DFT-HSE06 run on orthorhombic Zr3Pt intermetallic (space group Cmcm) finished: Debye temperature (elastic) = 240.4 K
AM05 run on monoclinic K2H2Te (space group C2/c) finished: Debye temperature (elastic) = 180.2 K
DFT-r2SCAN run on tetragonal ordered In0.2Al0.8P0.2Sb0.8 (space group I-4), 1 GPa finished: Debye temperature (elastic) = 301.4 K
DFT-PBEsol run on lithiotantite (LiTa3O8) finished: Debye temperature (elastic) = 418.0 K
DFT-PBEsol run on orthorhombic ytterbium(II) chloride (space group Pnnm) finished: Debye temperature (elastic) = 189.0 K
PET-OMat-S (machine-learned potential) run on orthorhombic lutetium iron silicide (LuFeSi) (space group Cmcm) finished: Debye temperature (elastic) = 341.6 K
DFT-PBEsol run on rhombohedral Cu3NbSeTe3 (space group R3m) finished: Debye temperature (elastic) = 222.2 K
DFT-PBEsol run on CrVO4-type gallium orthophosphate finished: Debye temperature (elastic) = 627.4 K
DFT-PBEsol run on monoclinic NiAgIn2 intermetallic (space group P2_1/m) finished: Debye temperature (elastic) = 191.4 K
DFT-r2SCAN run on hexagonal cesium lanthanum telluride (CsLaTe2) (space group P6_3/mmc) finished: Debye temperature (elastic) = 159.1 K
DFT-PBEsol run on RbNaPo (space group P4/nmm) finished: Debye temperature (elastic) = 128.8 K
DFT-HSE06 run on orthorhombic hafnium vanadium nitride (HfV2N2) (space group Immm) finished: Debye temperature (elastic) = 575.2 K
DFT-PBEsol run on monoclinic zirconium tantalum nitride (Zr3Ta5N6) (space group C2/m), fixed Ta5Nb3N6 cell finished: Debye temperature (elastic) = 509.6 K
rev-vdW-DF2 run on monoclinic iridium tin telluride (IrSnTe4) (space group P2/m) finished: Debye temperature (elastic) = 191.9 K
PET-MAD-S 1.6 (machine-learned potential) run on CaCuAs (space group P-62m) finished: Debye temperature (elastic) = 344.4 K
DFT-PBEsol run on monoclinic Bi4As3Se (space group Pm) finished: Debye temperature (elastic) = 146.7 K
PET-OMat-S (machine-learned potential) run on monoclinic ordered Ga2.5Al1.5N3As (space group Cm) finished: Debye temperature (elastic) = 504.0 K
DFT-r2SCAN run on Sc2Pt2Al (space group Immm), on the lattice of Sc2Co2Al finished: Debye temperature (elastic) = 313.0 K
SevenNet-0 (machine-learned potential) run on monoclinic GaAl4B3As8 (space group Cm) finished: Debye temperature (elastic) = 334.6 K
DFT-PBEsol run on Mo4CrW5Co2 (space group C2/m), on the lattice of Mo4Mn5CrCo2 finished: Debye temperature (elastic) = 490.4 K
DFT-PBEsol run on orthorhombic SrPbCuO2F2 (space group Cmcm) finished: Debye temperature (elastic) = 329.7 K
DFT-PBEsol run on orthorhombic RhSbS (space group Pmn2_1) finished: Debye temperature (elastic) = 376.0 K
DFT-PBEsol run on SrNiAl2 (space group Cmcm) finished: Debye temperature (elastic) = 377.8 K
optB88-vdW run on 2H-LiTaSe2 (space group P6_3/mmc) finished: Debye temperature (elastic) = 316.5 K